Calculated properties

Ba2AuO2Cl in R-3m, Br substituting for Cl, 1 in 7
functional: HSE06
calculated largest spacing between adjacent energy levels near the Fermi level: 3.625 eV
calculated HOMO-LUMO gap: 3.625 eV

HgZn₇SeTe₇ in Pm, #6
functional: HSE06
calculated largest spacing between adjacent energy levels near the Fermi level: 1.453 eV
calculated HOMO-LUMO gap: 1.453 eV

Pb₇SnSe₃Te₅ in P1, #1, neutral Se on the Pb site (SePb) (site 5 of 7), supercell of 32 atoms
functional: PBEsol
average outward displacement of the defect's nearest neighbors: 0.002 Å
maximum change in position of a host atom: 0.334 Å

Ta₂W₂Mo in R3̄m, #166, (0001) facet, d_slab = 13.7 Å
functional: HSE06
remark: doubtful: it includes the strain energy of another functional's geometry
surface energy γ: 3.63 J m⁻²

La2AgSi3 in P-6m2
functional: r2SCAN
cell parameter a: 4.258 Å
c lattice constant: 8.710 Å
density ρ: 5.705 g/cm3
avg. NN distance rNN: 2.726 Å
minimum interatomic distance: 2.459 Å

Ca₂Cu₂Ga, (100) slab, ≈8-Å-thick layer
functional: HSE06
density of states within about 0.2 eV of the Fermi energy: 0.300 states/eV per atom

stannite Cu2CdSnS4 in I-42m, Hg substituting for Cd, 1 in 4
functional: r2SCAN
substitution energy E_sub: 1.14 eV

Hg3Zn2Te5 in C2, Ga substituting for Hg (site 2 of 2), 1 in 9
functional: HSE06
calculated largest spacing between adjacent energy levels near the Fermi level: 0.642 eV
calculated HOMO-LUMO gap: 0.000 eV

Pd₇AlGe₂ in I4/mmm, #139, Cu atom occupying a Ge lattice site (CuGe), 1 of 6 replaced
functional: PBEsol
density of states within about 0.4 eV of the Fermi energy: 0.282 states/eV per atom

Ta₂Ir₂Au in P4/mbm, #127, neutral Ir on the Ta site (IrTa), vs. pure elements, 30 atoms/cell
functional: PBEsol
defect formation enthalpy ΔHf: 1.11 eV

Pd₃In₂Sb in Cmcm, #63, (110) facet, d_slab = 12.2 Å
functional: PET-OMat-S (machine-learned potential)
surface energy γ: 0.70 J m⁻²

Au₆Cu₃Ga₂ in P1̄, #2, (100) facet, d_slab = 13.7 Å
functional: HSE06
remark: doubtful: the cells may differ in a second way, such as a distortion that only some of them made, so their differences needn't come from the stated change
density of states within about 0.2 eV of the Fermi energy: 0.271 states/eV per atom

Hf₆Fe₅Ni in Immm, #71, neutral Hf on the Fe site (HfFe) (site 2 of 3), vs. pure elements, 24 atoms/cell
functional: r2SCAN
defect formation enthalpy ΔHf: 2.73 eV

Mg₂Hf₂Pt₃ in R3̄m, #166, Ta atom occupying a Hf lattice site (TaHf), 1 of 8 replaced
functional: PBEsol
density of states within about 0.4 eV of the Fermi energy: 0.490 states/eV per atom

Ag₂SiS₃ in Cmc2₁, #36, (100) facet, d_slab = 17.1 Å
functional: r2SCAN
ionization potential (IP): 5.92 eV

InGaSb₂Se₂Te₄ in Pm, #6
functional: LDA
remark: doubtful: it includes the strain energy of another functional's geometry
ΔHf: -0.19 eV atom⁻¹